First-principles data

Crystal; Case; Method; Remark; Energy relative to the wurtzite phase [meV per formula unit]
zb-Ga0.75Sc0.25N:Y with Y on 12.5% of cation sites; stress-free, one quasi-random Ga30Sc12Y6N48 cell; LDA; not checked against measurements; 72.5
In-doped rocksalt AlN with 25% of the cation sites substituted; stress-free, one quasi-random Al36In12N48 cell; r2SCAN; the same calculation in r2SCAN+rVV10 missed its lab check; 463.1
rock-salt AlN co-doped with 16.7 at.% Zn and 16.7 at.% Zr (cation basis); stress-free, one quasi-random Al32Zn8Zr8N48 cell; LDA; the same calculation in r2SCAN+rVV10 missed its lab check; 179.0
rock-salt AlN co-doped with 4.17 at.% Mg and 4.17 at.% Hf (cation basis); stress-free, one quasi-random Al44Mg2Hf2N48 cell; r2SCAN+rVV10; this method missed its lab check; 266.4
NaCl-type AlN with Zr on 12.5% of cation sites, compensated by 4.17% cation-site vacancies; stress-free, one quasi-random Al40Zr6N48 cell; HSE06 on r2SCAN+rVV10 geometries; the same calculation in r2SCAN+rVV10 missed its lab check; 215.1
Sc-doped AlN in the planar-constrained layered hexagonal phase (16.7% cation substitution, dopants sequentially filling neighboring (0001) planes); stress-free, Al40Sc8N48 cell; PBEsol; not checked against measurements; 109.1
zb-AlN:Lu with Lu on 50% of cation sites; stress-free, one quasi-random Al24Lu24N48 cell; LDA; not checked against measurements; 142.0
rock-salt Al0.67Sc0.33N co-doped with 2.08 at.% Mg and 2.08 at.% Hf (cation basis); stress-free, one quasi-random Al30Sc16HfMgN48 cell; PBEsol; the same calculation in r2SCAN+rVV10 missed its lab check; 18.2
Al0.67Sc0.33N in the sodium chloride structure with Mg occupying 4.17% of the cation positions and O occupying 4.17% of the anion positions; stress-free, one quasi-random Al30Sc16Mg2N46O2 cell; HSE06 on r2SCAN+rVV10 geometries; the same calculation in r2SCAN+rVV10 missed its lab check; 103.5
rock-salt phase of GaN containing 12.5 at.% Mg (cation basis) with a compensating N-site vacancy fraction of 4.17%; stress-free, one quasi-random Ga42Mg6N46 cell; PBEsol; the same calculation in r2SCAN+rVV10 missed its lab check; 576.4
zinc blende GaN with Ge on 12.5% of the cation sites and compensating vacancies on 4.17% of the cation sites; stress-free, one quasi-random Ga40Ge6N48 cell; r2SCAN+rVV10; not checked against measurements; 17.7
layered hexagonal ZnO, held flat; stress-free; HSE06 on r2SCAN+rVV10 geometries; not checked against measurements; 131.2
Ca-Hf codoped zincblende GaN with 16.7% and 16.7% of the cations replaced, respectively; stress-free, one quasi-random Ga32Ca8Hf8N48 cell; r2SCAN; not checked against measurements; 47.5
zb-GaN supercell with Ca substituted at 6.25% of the cation positions and 2.08% of the N positions emptied to compensate; stress-free, one quasi-random Ga45Ca3N47 cell; HSE06 on r2SCAN+rVV10 geometries; not checked against measurements; 29.0
planar-constrained hexagonal h-Al0.67Sc0.33N doped with Ge on 18.8% of cation sites and charge-balanced by 6.25% cation vacancies; stress-free, one quasi-random Al20Sc16Ge9N48 cell; r2SCAN; not checked against measurements; 129.9
zb-Al0.67Sc0.33N:Y with Y on 2.08% of cation sites; stress-free, one quasi-random Al31Sc16YN48 cell; LDA; not checked against measurements; 112.8